Task: estimate the GGA-PBEsol result for orthorhombic Sr$_{2}$Cu$_{2}$Al [Immm] (on the lattice of Sr2Zn2Al).
Answer: average nearest-neighbor distance 2.846 Å and avg. NN distance at the Cu site (10 neighbors) 3.086 Å

Task: estimate the HSE result for zinc-blende gallium arsenide (+6.75% shear strain between [001] and [110]).
Answer: average nearest-neighbor distance 2.427 Å, minimum first-shell distance around As 2.427 Å and distance from As to its farthest first-shell neighbor 2.501 Å